Computed values

a-InGaZnO4 (low density, 4.75 g/cc), In atom (bonded to 4 O; 2.60 Å from the defect) at interstitial H (charge +1; as a hydroxyl; nearest metals In at 2.5 Å, In at 2.6 Å, In at 2.7 Å, Zn at 2.9 Å and Ga at 3.2 Å); LAK on r2SCAN geometries (remark: such values missed their lab check, which had only other elements; a learned potential made the glass); C_Q(¹¹⁵In): 323 MHz